According to r2SCAN+U, Ba$_5$SrLa$_2$Fe$_4$O$_{15}$ in Cc has a Sr-site V$_{zz}$ of -4.79 ×10²¹ V/m², a Sr-site field-gradient asymmetry parameter of 0.53, a size of the Sr NMR quadrupolar coupling C$_Q$ of 35.3 MHz and a highest nuclear quadrupole resonance frequency of strontium of 5.75 MHz.

According to r2SCAN+U, NaCuF$_3$ in P2$_1$/c has a Na-site V$_{zz}$ of -0.59 ×10²¹ V/m², a Na-site field-gradient asymmetry parameter of 0.82, a size of the Na NMR quadrupolar coupling C$_Q$ of 1.48 MHz and a highest nuclear quadrupole resonance frequency of sodium of 0.816 MHz.

According to r2SCAN, Ca3Au3Ga2 in Cmcm has a Ga-site V$_{zz}$ of 6.52 ×10²¹ V/m², a Ga-site field-gradient asymmetry parameter of 0.24, a size of the Ga NMR quadrupolar coupling C$_Q$ of 27.0 MHz and a highest nuclear quadrupole resonance frequency of gallium of 13.6 MHz.

At the r2SCAN+U+rVV10 level, Ca$_5$MnBr$_{12}$ in C2/m shows a Mn-site V$_{zz}$ of 0.62 ×10²¹ V/m², a Mn-site field-gradient asymmetry parameter of 0.01, a size of the Mn NMR quadrupolar coupling C$_Q$ of 4.95 MHz and a highest nuclear quadrupole resonance frequency of manganese of 1.49 MHz.

According to r2SCAN, Sc$_2$Ti in C2/m has a Ti-site V$_{zz}$ of 0.95 ×10²¹ V/m², a Ti-site field-gradient asymmetry parameter of 0.55, a size of the Ti NMR quadrupolar coupling C$_Q$ of 5.69 MHz and a highest nuclear quadrupole resonance frequency of titanium of 1.18 MHz.

At the r2SCAN+rVV10 level, MgSn2Br6 in C2/m shows a Mg-site V$_{zz}$ of -0.92 ×10²¹ V/m², a Mg-site field-gradient asymmetry parameter of 0.51, a size of the Mg NMR quadrupolar coupling C$_Q$ of 4.41 MHz, a highest nuclear quadrupole resonance frequency of magnesium of 1.26 MHz, a Sn-site V$_{zz}$ of -5.21 ×10²¹ V/m² and a Sn-site field-gradient asymmetry parameter of 0.81.

At the r2SCAN level, Sc$_6$CBi$_2$ in Fm$\bar{3}$m shows a Sc-site V$_{zz}$ of -8.19 ×10²¹ V/m², a Sc-site field-gradient asymmetry parameter of 0.00, a size of the Sc NMR quadrupolar coupling C$_Q$ of 43.5 MHz, a highest nuclear quadrupole resonance frequency of scandium of 9.33 MHz, a C-site V$_{zz}$ of 0.00 ×10²¹ V/m² and a Bi-site V$_{zz}$ of 0.00 ×10²¹ V/m².

At the r2SCAN+rVV10 level, CaCl2-type CaBr$_2$ in Pnnm shows a Ca-site V$_{zz}$ of -0.54 ×10²¹ V/m², a Ca-site field-gradient asymmetry parameter of 0.32, a size of the Ca NMR quadrupolar coupling C$_Q$ of 0.533 MHz, a highest nuclear quadrupole resonance frequency of calcium of 0.113 MHz, a Br-site V$_{zz}$ of -10.5 ×10²¹ V/m² and a Br-site field-gradient asymmetry parameter of 0.49.

According to r2SCAN, CaRhF$_5$ in C2/c has a Ca-site V$_{zz}$ of -2.30 ×10²¹ V/m², a Ca-site field-gradient asymmetry parameter of 0.35, a size of the Ca NMR quadrupolar coupling C$_Q$ of 2.27 MHz, a highest nuclear quadrupole resonance frequency of calcium of 0.481 MHz, a Rh-site V$_{zz}$ of -10.2 ×10²¹ V/m² and a Rh-site field-gradient asymmetry parameter of 0.80.

At the r2SCAN level, Ca$_2$Co$_2$GaC in Immm shows a Ca-site V$_{zz}$ of 2.64 ×10²¹ V/m², a Ca-site field-gradient asymmetry parameter of 0.50, a size of the Ca NMR quadrupolar coupling C$_Q$ of 2.60 MHz, a highest nuclear quadrupole resonance frequency of calcium of 0.543 MHz, a Co-site V$_{zz}$ of 4.64 ×10²¹ V/m² and a Co-site field-gradient asymmetry parameter of 0.65.

At the r2SCAN+rVV10 level, NaLaS$_2$ in R$\bar{3}$m shows a Na-site V$_{zz}$ of 0.07 ×10²¹ V/m², a Na-site field-gradient asymmetry parameter of 0.00, a size of the Na NMR quadrupolar coupling C$_Q$ of 0.175 MHz, a highest nuclear quadrupole resonance frequency of sodium of 0.088 MHz, a La-site V$_{zz}$ of 4.79 ×10²¹ V/m² and a La-site field-gradient asymmetry parameter of 0.00.

At the r2SCAN level, Y$_2$Pt$_3$InSi$_4$ in P$\bar{4}$m2 shows an Y-site V$_{zz}$ of 4.33 ×10²¹ V/m², an Y-site field-gradient asymmetry parameter of 0.14, an In-site V$_{zz}$ of -8.44 ×10²¹ V/m², an In-site field-gradient asymmetry parameter of 0.00, a size of the In NMR quadrupolar coupling C$_Q$ of 158 MHz and a highest nuclear quadrupole resonance frequency of indium of 26.3 MHz.